Within rev-vdW-DF2, the reaction Rh(Me-amd)(CO)2* + H* → Rh(CO)2* + HMe-amd* on Rh(111) (HMe-amd: N,N'-dimethylacetamidine, Me-amd: N,N'-dimethylacetamidinate) (remark: this method missed its lab check; DFT didn't follow the whole path) is found to have a transition-state energy relative to the separately adsorbed reactants of 0.87 eV.

Within rev-vdW-DF2, the surface reaction RuCl2(CO)3(ads) + SiH3(ads) → RuCl(CO)3(ads) + SiH3Cl(ads) on the Ru/Si-terminated (110) surface of CsCl-type RuSi (remark: this method missed its lab check; a lower path, on which other bonds change too, may exist; a much lower path may exist) is found to have a transition-state energy relative to the separately adsorbed reactants of 1.57 eV.

Within r²SCAN+rVV10//rev-vdW-DF2, the reaction C2H4* + O* → CH2CH* + OH* on W(110) (remark: the same calculation in rev-vdW-DF2 missed its lab check) is found to have a transition-state energy relative to the separately adsorbed reactants of 1.56 eV.

the elementary step ScBr3* + AlCl2* → AlBrCl2* + ScBr2* on Al/Sc-terminated Al3Sc(111) was studied in RPBE//rev-vdW-DF2 (remark: the barrier may be too low, as DFT didn't follow the whole path; the top lies below the separated reactants or products), where its transition-state energy relative to the separately adsorbed reactants equals 0.76 eV.

Within optB88-vdW//rev-vdW-DF2, the reaction cyclo[CCHCH(O)CHCH]* + O* → cyclo[CCCH(O)CHCH]* + OH* on Ir(211) (remark: the same calculation in rev-vdW-DF2 missed its lab check) is found to have a transition-state energy relative to the separately adsorbed reactants of 1.60 eV.

the CH$_{2}$C(O)O + O → CHC(O)O + OH reaction with all species adsorbed on Ru(10$\bar{1}$5) was studied in RPBE//rev-vdW-DF2, where its transition-state energy relative to the separately adsorbed reactants equals 1.94 eV.

the TiBr$_{4}$* + H* → TiBr$_{3}$* + HBr* step on the (100) surface of TiN with mixed N/Ti termination was studied in RPBE//rev-vdW-DF2 (remark: freeing the products takes more than this barrier; only an estimate, as no saddle converged; a reactant or product has no intact minimum), where its transition-state energy relative to the separately adsorbed reactants equals 1.84 eV.

Within optB88-vdW//rev-vdW-DF2, the surface reaction SiCl_ads + H_ads → HCl_ads + Si_ads on Co(0001) (remark: the same calculation in rev-vdW-DF2 missed its lab check; the path may rise further; only an estimate, as no saddle converged) is found to have a transition-state energy relative to the separately adsorbed reactants of 2.90 eV.

the CH$_{2}$CH(C)O + O → CHCH(C)O + OH reaction with all species adsorbed on Mo(111) was studied in r²SCAN+rVV10//rev-vdW-DF2 (remark: the same calculation in rev-vdW-DF2 missed its lab check), where its transition-state energy relative to the separately adsorbed reactants equals 1.67 eV.

the CH$_{2}$CO + O → CHCO + OH reaction with all species adsorbed on Pt(111) was studied in optB88-vdW//rev-vdW-DF2 (remark: the same calculation in rev-vdW-DF2 missed its lab check), where its transition-state energy relative to the separately adsorbed reactants equals 1.29 eV.

AlI_ads + H_ads → Al_ads + HI_ads on aluminum-terminated Al$_{3}$Ti(110) was studied in rev-vdW-DF2 (remark: this method missed its lab check; only an estimate, as no saddle converged), where its transition-state energy relative to the separately adsorbed reactants equals 1.98 eV.

the reaction of adsorbed H$_{2}$ with adsorbed F to give adsorbed HF and adsorbed H on the Si-terminated (112) surface of tetragonal MoSi$_{2}$ was studied in rev-vdW-DF2 (remark: this method missed its lab check), where its transition-state energy relative to the separately adsorbed reactants equals 1.67 eV.

the Rh(CH$_{2}$CHCH$_{2}$)$_{3}$* + H* → Rh(CH$_{2}$CHCH$_{2}$)$_{2}$* + CH$_{3}$CHCH$_{2}$* step on the (110) surface of RhAl with mixed Al/Rh termination was studied in rev-vdW-DF2 (remark: this method missed its lab check; the saddle is only one stage's, and another may be higher; DFT didn't follow the whole path), where its transition-state energy relative to the separately adsorbed reactants equals 0.84 eV.

the reaction Ta(CH3O)* + H* → Ta* + CH3OH* on N-terminated ε-TaN(10-11) was studied in RPBE//rev-vdW-DF2 (remark: only an estimate, as no saddle converged), where its transition-state energy relative to the separately adsorbed reactants equals 3.30 eV.

the reaction CCHCHCHCHO* + O* → CCHCHCHCO* + OH* on Ni(111) was studied in optB88-vdW//rev-vdW-DF2 (remark: the same calculation in rev-vdW-DF2 missed its lab check), where its transition-state energy relative to the separately adsorbed reactants equals 1.53 eV.

the CH$_{3}$NCCH$_{2}$ + O → CH$_{2}$CNCH$_{2}$ + OH reaction with all species adsorbed on Cu(111) was studied in RPBE//rev-vdW-DF2, where its transition-state energy relative to the separately adsorbed reactants equals 0.68 eV.

Within optB88-vdW//rev-vdW-DF2, the elementary step NH$_{3}$* + O* ⟶ NH$_{2}$* + OH* on Al-terminated γ-phase TiAl(110) (remark: the same calculation in rev-vdW-DF2 missed its lab check; the surface itself rearranges; a lower minimum lies just before the saddle) is found to have a transition-state energy relative to the separately adsorbed reactants of 1.19 eV.

Within optB88-vdW//rev-vdW-DF2, the reaction SiCH3* + H* → CH4* + Si* on Si-terminated C54-TiSi2(111) (remark: the same calculation in rev-vdW-DF2 missed its lab check) is found to have a transition-state energy relative to the separately adsorbed reactants of 2.27 eV.

the reaction between AlH$_{2}$ and Co(tmeda)Cl$_{2}$ giving AlH$_{2}$Cl and Co(tmeda)Cl on the Al/Co-terminated (110) facet of CoAl (all species adsorbed) (tmeda: tetramethylethylenediamine) was studied in optB88-vdW//rev-vdW-DF2 (remark: the same calculation in rev-vdW-DF2 missed its lab check; only an estimate, as no saddle converged; further bonds break past the saddle), where its transition-state energy relative to the separately adsorbed reactants equals 0.75 eV.

Within RPBE//rev-vdW-DF2, the surface reaction Al(CH$_{3}$)$_{2}$Cl* + CuI* ⟶ Al(CH$_{3}$)$_{2}$ClI* + Cu* on the Al-terminated (001) slab of θ-phase CuAl$_{2}$ (remark: only an estimate, as no saddle converged) is found to have a transition-state energy relative to the separately adsorbed reactants of 0.82 eV.

Within optB88-vdW//rev-vdW-DF2, the reaction of adsorbed Si$_{3}$H$_{8}$ with adsorbed F to form adsorbed SiH$_{3}$SiH$_{2}$SiH$_{2}$ and adsorbed HF on the Si-terminated (10$\bar{1}$2) facet of NbSi$_{2}$ (remark: the same calculation in rev-vdW-DF2 missed its lab check; a lower path, on which other bonds change too, may exist; only an estimate, as no saddle converged) is found to have a transition-state energy relative to the separately adsorbed reactants of 1.71 eV.